Calculated properties

When one NH3 molecule in a-SiBCN containing 8 at.% H (Si28B24N54C8H10 cell) (lowest-energy site in one cell, centered 2.45 Å from the nearest atom of the pristine glass, shortest contact H–N 1.75 Å) is calculated with r²SCAN on r²SCAN+rVV10 geometries (remark: not checked against measurements; the glass is a bond-switching model; for the intact gas, which may also react with the glass), the solution energy (from the free gas, negative if bound) is -1.61 eV.

When La_i in amorphous AlN (q = +2, midgap Fermi level, mean over the most stable site in each supercell) is calculated with HSE06 on r²SCAN geometries (remark: not checked against measurements; a learned potential made the glass; charge or spin leaves the guest in some cells; the glass settled further in some cells), the solution energy (against a free La atom) is -4.22 eV.

When Zn substituting for Ti in orthorhombic Si2Ti (space group No. 70) (chemical-potential range limited by precipitation of the pure elements or by vacancies forming spontaneously, without other compounds as competing phases) is calculated with DFT-r2SCAN (remark: not checked against measurements), the solution energy (Ti-rich, Zn from bulk Zn) is 3.73 eV and the solution energy (Si-rich, Zn from bulk Zn) is 2.14 eV.

We ran RPBE on r²SCAN geometries on W substituting for Ti in cubic RuTi (space group No. 221) (chemical-potential range limited by precipitation of the pure elements or by vacancies forming spontaneously, without other compounds as competing phases) (remark: not checked against measurements) and found that its solution energy (Ru-rich, W from bulk W) is 0.23 eV and its solution energy (Ti-rich, W from bulk W) is 1.71 eV.

We ran DFT-r2SCAN on the Ru interstitial in cubic NW (space group No. 221) (remark: not checked against measurements) and found that its solution energy (against bulk Ru) is 1.71 eV.

When Rb interstitial in carbon-doped oxide (SiCOH) with CH3:Si = 2:3 (q = +1, midgap Fermi level, mean over the most stable site in each supercell) is calculated with DD-PBE0 on r²SCAN geometries (remark: not checked against measurements; the glass is a bond-switching model), the solution energy (against a free Rb atom) is -3.24 eV.

When W_i in amorphous Ti47N33O20 (starting positions at the largest voids, after relaxation, mean over sites) is calculated with RPBE on r²SCAN geometries (remark: not checked against measurements; a learned potential made the glass), the solution energy (against bulk W) is 2.57 eV.

When one CO2 molecule in P2O5-SiO2 glass with an atomic ratio Si:P of 8:1 (model composition Si32P4O74) (lowest-energy site in one cell, centered 2.64 Å from the nearest atom of the pristine glass, shortest contact C–O 2.68 Å) is calculated with r²SCAN on r²SCAN+rVV10 geometries (remark: not checked against measurements; the glass is a bond-switching model), the solution energy (from the free gas, negative if bound) is -0.18 eV.

When Ag on N's site in Mo2N (space group I41/amd) (rich limits set by the pure elements or spontaneous vacancies, ignoring other compounds) is calculated with PBEsol on r²SCAN geometries (remark: not checked against measurements; the host's order may not be its lowest; the perfect host can distort, which makes this less sure), the solution energy (Mo-rich, Ag from bulk Ag) is 7.22 eV and the solution energy (N-rich, Ag from bulk Ag) is 7.81 eV.

When a single Rb impurity in carbon-doped silicon oxide (SiCOH) with 25% CH2 bridging (q = +1, midgap Fermi level, mean over the most stable site in each supercell) is calculated with r²SCAN+rVV10 on r²SCAN geometries (remark: not checked against measurements; the glass is a bond-switching model), the solution energy (against bulk Rb) is -1.87 eV and the solution energy (against a free Rb atom) is -2.70 eV.

We ran r²SCAN+rVV10 on rescaled r²SCAN geometries on C trapped at a vacancy of Si in CoSi (space group P213) (C next to 7 Co, including the vacancy's formation, C taken from CH4 with release of H2, removed Si referred to the pure element) (remark: not checked against measurements) and found that its solution energy (without zero-point energy) is 5.33 eV and its solution energy (with zero-point energy from r2SCAN) is 4.73 eV.

When Ni on Al's site in CuAl2 (space group I4/mcm) is calculated with RPBE on r²SCAN geometries (remark: not checked against measurements), the solution energy (against bulk Ni and bulk Al) is 0.26 eV.